Computed values

Task: estimate the DFT (LDA) result for BiK6As [P4/mmm].
Answer: volume 33 Å³ per atom

Task: estimate the PBE+U result for Ta2FeMnO8 [Cm].
Answer: volume 12 Å³ per atom

Q: What does DFT (LDA) give for Ni2PAsSe6 [Cm]?
A: The volume is 20 Å³ per atom.

Task: estimate the PET-OMAD-S (machine-learned potential) result for Nb2TiHfSi4 [Pm] (biaxial ε∥ = -1.5%, (100) plane).
Answer: volume 15 Å³ per atom

Task: estimate the PET-MAD-S 1.6 (machine-learned potential) result for ordered Ta0.5Nb0.5Si [R-3m] (at 10 GPa).
Answer: volume 16 Å³ per atom

Q: What does DFT-PBEsol give for SiGe [P-6m2] (-1% uniaxial strain along [11-20])?
A: The volume is 21 Å³ per atom.

Task: estimate the DFT (LDA) result for CsAu4Se3 [P4/mmm].
Answer: volume 23 Å³ per atom

Task: estimate the WC result for chalcopyrite CdSiAs2 (biaxial ε∥ = +3%, (001) plane).
Answer: volume 24 Å³ per atom